Calculated properties

With HSE06, we obtain for K2NaBP2 [C2/m] a calculated Eg of 2.54 eV.
Calculations on La2Pd2Sb [P4/mbm] with r2SCAN yield a volume of 24.7 Å3/atom.